Calculated properties

r²SCAN run on RhSbSe (Pca21, #29) finished: Bader partial charge averaged over Rh sites = -0.19 e, Bader partial charge averaged over Sb sites = 0.62 e, Bader partial charge averaged over Se sites = -0.44 e
r²SCAN run on K2AgPbF6 (P21/c, #14) finished: Bader partial charge averaged over K sites = 0.90 e, Bader partial charge averaged over Ag sites = 1.00 e, Bader partial charge averaged over Pb sites = 1.78 e, Bader partial charge averaged over F sites = -0.76 e
r²SCAN run on Cs3NaMo2O8 (P-3m1, #164) finished: Bader partial charge averaged over Cs sites = 0.88 e, Bader partial charge averaged over Na sites = 0.91 e, Bader partial charge averaged over Mo sites = 2.64 e, Bader partial charge averaged over O sites = -1.10 e
r²SCAN run on K3NaO(NO2)2 (Immm, #71) finished: Bader partial charge averaged over K sites = 0.84 e, Bader partial charge averaged over Na sites = 0.85 e, Bader partial charge averaged over N sites = 0.43 e, Bader partial charge averaged over O sites = -0.85 e
r²SCAN run on Ca3Cu4Zn4 (I-43m, #217) finished: Bader partial charge averaged over Ca sites = 1.37 e, Bader partial charge averaged over Cu sites = -0.54 e, Bader partial charge averaged over Zn sites = -0.49 e
r²SCAN run on Ba12IrAu6 (R-3, #148) finished: Bader partial charge averaged over Ba sites = 1.04 e, Bader partial charge averaged over Ir sites = -2.05 e, Bader partial charge averaged over Au sites = -1.74 e
r²SCAN run on Sc2Pd12Ge7 (P-6, #174) finished: Bader partial charge averaged over Sc sites = 1.64 e, Bader partial charge averaged over Pd sites = -0.39 e, Bader partial charge averaged over Ge sites = 0.19 e
r2SCAN+rVV10 run on RbKHg2As2 (P-3m1) finished: Bader partial charge averaged over Rb sites = 0.77 e, Bader partial charge averaged over K sites = 0.79 e, Bader partial charge averaged over Hg sites = -0.11 e, Bader partial charge averaged over As sites = -0.67 e
r²SCAN run on LiCu2Sn (P63/mmc, #194) finished: Bader partial charge averaged over Li sites = 0.86 e, Bader partial charge averaged over Cu sites = -0.38 e, Bader partial charge averaged over Sn sites = -0.11 e
r²SCAN run on SrAgAlGe2 (I-4m2, #119) finished: Bader partial charge averaged over Sr sites = 1.39 e, Bader partial charge averaged over Ag sites = -0.38 e, Bader partial charge averaged over Al sites = 1.38 e, Bader partial charge averaged over Ge sites = -1.19 e
r²SCAN run on YZr2N3 (P-3m1, #164) finished: Bader partial charge averaged over Y sites = 1.82 e, Bader partial charge averaged over Zr sites = 2.04 e, Bader partial charge averaged over N sites = -1.97 e
r²SCAN run on Ca2YMgSe4 (P2/m) finished: Bader partial charge averaged over Ca sites = 1.44 e, Bader partial charge averaged over Y sites = 1.80 e, Bader partial charge averaged over Mg sites = 1.69 e, Bader partial charge averaged over Se sites = -1.59 e